Simulation summary

crystal; space group; system; observed; theory; remark; result
Rb2MnTe2; Ibam; -; -; DFT (r2SCAN); -; "mass per unit volume 4.00 g/cm³; formation energy with respect to competing phases -38 meV atom⁻¹; atomisation energy per atom 2.95 eV atom⁻¹"
B2MgO5Zn; P-1, triclinic; -; -; hybrid DFT (HSE06); -; cell volume per atom 9.7 Å^3/atom
AlBaInTe4; I222, orthorhombic; -; -; G0W0 with the Wannier-Mott model (from r²SCAN); with the binding by the Wannier-Mott model; G0W0-BSE energy of the first direct exciton 2.47 eV
F5GaMn; C2/c, monoclinic; -; -; DFT (r2SCAN); -; cell volume per atom 12.7 Å^3/atom
BaCu2Se2; I4/mmm, tetragonal; -; -; DFT (r2SCAN); -; "mass per unit volume 6.53 g/cm³; formation energy with respect to competing phases 28 meV atom⁻¹; atomisation energy per atom 4.00 eV atom⁻¹"
Ga5NiU; P4/mmm, tetragonal; (113) slab; -; DFT (r2SCAN); -; surface energy γ 1.36 J m⁻²
PbPa15N16; Im-3m; -; -; DFT-PBEsol; -; ΔH_f -1.58 eV atom⁻¹
GdNaO2; I41/amd, tetragonal; -; -; r²SCAN+U ΔSCF, scaled to measurement; -; estimated energy of the first Ce³⁺ 4f–5d absorption band 2.99 eV
Hg3S4TeZn2; Imm2, orthorhombic; -; -; r²SCAN+rVV10; -; ΔH_f -0.45 eV atom⁻¹
CuGd2KSe4; Cmcm, orthorhombic; neutral point defect V_Se; -; r²SCAN+rVV10; -; change in total cell magnetization due to one vacancy 0.00 Bohr magnetons
Li3PS4; Pmn21; -; -; DFT (r2SCAN); -; net spin moment 0.00 μ_B/atom
Zn11Zr; I41/amd, tetragonal; -; -; DFT (r2SCAN); -; cell volume per atom 14.7 Å^3/atom
omega-Zr; P6/mmm; (10-11) surface; Zr (α (hcp), P63/mmc): mean surface energy 1.9 J/m²; DFT (r2SCAN); -; surface energy γ 1.82 J m⁻²
Cs3Eu4KMo8O32; F222, orthorhombic; -; -; DFT (r2SCAN); the magnetic order is undecided; net spin moment 0.50 μ_B/atom
NdPtSb; P63mc, hexagonal; -; -; DFT (r2SCAN); -; "shear elastic modulus 39 GPa; Young's modulus E 103 GPa"
Ga3GeZr4; Imm2, orthorhombic; -; -; DFT (r2SCAN); -; cell volume per atom 19.1 Å^3/atom
Cu3HgTe2; C2/m, monoclinic; -; -; r²SCAN+rVV10; -; bulk modulus K 26 GPa
Ho2NiMnO6; P21/c; -; -; r²SCAN+U; -; bulk modulus K 200 GPa
CaGeN2; I-42d, tetragonal; neutral point defect V_N, N-rich growth conditions; -; DFT (r2SCAN); -; energy of formation 2.89 eV
CuGaGeS4; I-4, tetragonal; -; -; DFT (r2SCAN); -; cell volume per atom 20.1 Å^3/atom
MgO; Fm-3m; neutral O vacancy; -; r²SCAN with the RPA's correction; -; RPA-corrected E_vac (most electronegative element) 7.53 eV
CsLiUF8; I-4; (100) surface; -; DFT (r2SCAN); -; surface energy γ 0.21 J m⁻²
Ag3Cl6Sc; R-3, rhombohedral; -; -; DFT (r2SCAN); -; "mass per unit volume 4.08 g/cm³; formation energy with respect to competing phases 14 meV atom⁻¹; atomisation energy per atom 3.39 eV atom⁻¹"
chalcopyrite CuGaS2; -; -; electronic permittivity 6.15 (298 K); DFT (r2SCAN); -; high-frequency dielectric constant ε_∞ (r2SCAN) 7.42